Simulation summary

Sn2GeSi [I-42d, no. 122]; DFT-r2SCAN; B0 59 GPa
BaAu2SnSe4 [P422, no. 89]; DFT-r2SCAN; B0 29 GPa
MnTi3O8 [C2/m, no. 12]; r2SCAN+U; B0 123 GPa
K2Sc9Te12 [P-31m, no. 162]; r2SCAN+rVV10; B0 38 GPa
Cu3Ta2O8 [P-1, no. 2]; r2SCAN+U+rVV10; B0 136 GPa
CuAl3PN5 [C2221, no. 20]; DFT-r2SCAN; B0 220 GPa
MgMnO4 [P-1, no. 2]; DFT-r2SCAN; B0 62 GPa
Cu2HfS3 [P31c, no. 159]; DFT-r2SCAN; B0 93 GPa
Pt3Ga2Si4 [P-3m1, no. 164]; DFT-r2SCAN; B0 158 GPa
NiTi4Te8 [P3m1]; DFT-r2SCAN; B0 41 GPa
YCu3V4O12 [Im-3, no. 204]; DFT-r2SCAN; B0 237 GPa
Co2Ni [P-3m1, no. 164]; DFT-r2SCAN; B0 225 GPa
NaLiSc2Hf4S12 [C2/m, no. 12]; DFT-r2SCAN; B0 34 GPa
Ta3W2Sb [P4/nmm]; r2SCAN+rVV10; B0 122 GPa
Pm8Al3N6 [P-3m1, no. 164]; DFT-r2SCAN; B0 113 GPa
Pt2SnTe3 [C2/m]; DFT-r2SCAN; B0 43 GPa